Calculated properties

Compound; System; Method; Remark; Result
wurtzite GaN; interstitial Ni (Ni_{i}); DD-RSH-CAM; "a lower state may be missing; this method missed its lab check on levels"; PL FWHM (300 K, hole capture, initial charge +1) 0.60 eV
5-layer stack of MoS2 in AbA BaB CbC BcB CbC stacking; atomic planes listed from the bottom, A/B/C for anions and a/b/c for cations; HSE06 on r2SCAN+rVV10 geometries; not checked against measurements; "conduction band edge at K with respect to the vacuum level above the slab -4.219 eV; fraction of the CBM state localized on layer 1 from the bottom 0.00 %; fraction of the CBM state localized on layer 2 from the bottom 0.00 %; fraction of the CBM state localized on layer 3 from the bottom 50 %; fraction of the CBM state localized on layer 4 from the bottom 50 %; fraction of the CBM state localized on layer 5 from the bottom 0.00 %"